Simulation summary

crystal, space group, system, method, remark, result
monoclinic Al₆P₄AsSb, No. 6, "neutral P vacancy (site 2 of 4), 48-atom simulation cell", DFT-r2SCAN, -, total spin magnetic moment of the cell 1 μ_B; maximum atom-resolved spin moment 0.107 μ_B
rhombohedral Sr₄IrO₆ (strontium iridium oxide), No. 167, "Nb atom occupying an Ir lattice site, 1 in every 4 substituted", DFT (LDA), -, total spin magnetic moment of the cell 2 μ_B; maximum atom-resolved spin moment 0.531 μ_B
tetragonal CuHg₂GaSe₄ (copper mercury gallium selenide), No. 121, "neutral Cu-on-Ga antisite defect, 32-atom simulation cell", DFT (LDA), doubtful, total spin magnetic moment of the cell 0.235 μ_B; maximum atom-resolved spin moment 0.023 μ_B
monoclinic CsRbIn₂O₂ (cesium rubidium indium oxide), No. 8, "neutral H at an interstitial site, 36-atom simulation cell", r2SCAN+rVV10, -, total spin magnetic moment of the cell 1 μ_B; maximum atom-resolved spin moment 0.103 μ_B
monoclinic SnCaP₂O₈, No. 12, "Si atom occupying a P lattice site, 1 in every 6 substituted", DFT-r2SCAN, -, total spin magnetic moment of the cell 1 μ_B; maximum atom-resolved spin moment 0.631 μ_B
orthorhombic P₄N₆O, No. 58, "Ge atom occupying a P lattice site (next to 4 N), 1 in every 16 substituted", MS1, -, total spin magnetic moment of the cell 0.999 μ_B; maximum atom-resolved spin moment 0.198 μ_B
Mn2Cr3FeO8, R-3m, "neutral Fe-on-Mn antisite, 28-atom cell", r2SCAN+rVV10, "doubtful: the moment doesn't fit the electron count, so bands are partly filled on this k-mesh", total spin magnetic moment of the cell 7.949 μ_B; maximum atom-resolved spin moment 4.061 μ_B
trigonal Sn₂Zr₂S₅Se₃, No. 156, "As atom occupying a S lattice site (site 4 of 5), 1 in every 20 substituted", rSCAN, -, total spin magnetic moment of the cell 1 μ_B; maximum atom-resolved spin moment 0.272 μ_B
L12-ordered Pt₃Co, -, "Au atom occupying a Pt lattice site, 1 in every 24 substituted", rVV10, doubtful, total spin magnetic moment of the cell 21.94 μ_B
rhombohedral Rb₂MnHgCl₆ (rubidium manganese mercury chloride), No. 148, "neutral Rb vacancy, 30-atom simulation cell", DFT-PBEsol, not the ground state, total spin magnetic moment of the cell 14 μ_B; maximum atom-resolved spin moment 4.152 μ_B
SnZrBr6, R-3, "Se substituting for Br, 1 in 24", DFT (LDA), "doubtful: the moment doesn't fit the electron count, so bands are partly filled on this k-mesh", total spin magnetic moment of the cell 0.740 μ_B; maximum atom-resolved spin moment 0.222 μ_B
orthorhombic ScAuO₃ (scandium gold oxide), No. 65, "neutral Au vacancy (site 2 of 2), 30-atom simulation cell", DFT-r2SCAN, -, total spin magnetic moment of the cell 1 μ_B; maximum atom-resolved spin moment 0.515 μ_B
reidite (ZrSiO₄), -, "La atom occupying a Zr lattice site, 1 in every 4 substituted", DFT-r2SCAN, -, total spin magnetic moment of the cell 1 μ_B; maximum atom-resolved spin moment 0.214 μ_B
Ni6InSn, P4/mmm, "neutral Ni vacancy (next to 8 Ni and 4 Sn), 32-atom cell", DFT-r2SCAN, doubtful, total spin magnetic moment of the cell 4.237 μ_B
hexagonal GaTe, -, "Mn atom occupying a Te lattice site, 1 in every 16 substituted", r2SCAN+D3(BJ), -, total spin magnetic moment of the cell 3.049 μ_B; maximum atom-resolved spin moment 4.012 μ_B
monoclinic Hf₃VS₈ (hafnium vanadium sulfide), No. 10, "neutral S vacancy (site 3 of 4), 24-atom simulation cell", HSE12, -, total spin magnetic moment of the cell 1.778 μ_B; maximum atom-resolved spin moment 1.626 μ_B
tetragonal BiCuCaBaO₅, No. 99, "N atom occupying an O lattice site (4-fold site), 1 in every 20 substituted", DFT-HSE06, doubtful, total spin magnetic moment of the cell 3.909 μ_B; maximum atom-resolved spin moment 0.733 μ_B
orthorhombic BiAl₂SbO₈, No. 65, "Hg atom occupying an Al lattice site, 1 in every 4 substituted", DFT-HSE06, doubtful, total spin magnetic moment of the cell 0.000 μ_B; maximum atom-resolved spin moment 0.000 μ_B
monoclinic Pb₂Cs₂STe₂, No. 12, "neutral Pb-on-S antisite defect, 28-atom simulation cell", DFT-PBEsol, -, total spin magnetic moment of the cell 2 μ_B; maximum atom-resolved spin moment 0.646 μ_B
rutile SnO₂, No. 136, "Mo atom occupying a Sn lattice site, 1 in every 8 substituted", rSCAN, -, total spin magnetic moment of the cell 1.969 μ_B; maximum atom-resolved spin moment 1.671 μ_B
Ba3In2O5Cl2, I4/mmm, "S substituting for Cl, 1 in 4", r2SCAN+D3(BJ)-ATM, "doubtful: the moment doesn't fit the electron count, so bands are partly filled on this k-mesh", total spin magnetic moment of the cell 0.745 μ_B; maximum atom-resolved spin moment 0.385 μ_B
Mg6CdZnO8, C2/m, "N substituting for O (site 3 of 4), 12.5% N", DFT (LDA), "doubtful: the moment doesn't fit the electron count, so bands are partly filled on this k-mesh", total spin magnetic moment of the cell 0.750 μ_B; maximum atom-resolved spin moment 0.500 μ_B
zinc-blende CdS, F-43m, "Pt substituting for Cd, 1 in 16", DFT-r2SCAN, -, total spin magnetic moment of the cell 1.998 μ_B; maximum atom-resolved spin moment 0.967 μ_B
KNbO3, Amm2, "Se substituting for Nb, 1 in 6", DFT-PBEsol, doubtful: the cell isn't fully relaxed, total spin magnetic moment of the cell 0.173 μ_B; maximum atom-resolved spin moment 0.035 μ_B